[HSE06@PBE] CdI2-type HfS₂: calculated minimum direct band gap = 2.792 eV
[DFT-PBE] C14 HfFe₂: net magnetization = 1.01 μB per atom [experimental value: HfFe2 (MgCu2 type, Fd-3m): saturation moment per atom = 0.973 μB]
[DFT-PBE] ScGaP₂O₈ (space group P-4, no. 81), (001) biaxial strain, ε∥ = +2%, ε⊥ = 0 (remark: doubtful): mh* (harmonic average over directions) = 4.553 m_0
[SevenNet-l3i5 (machine-learned potential)] Cu₂As₂O₇ (space group C2, no. 5) (remark: not the ground state): bulk modulus B0 = 56 GPa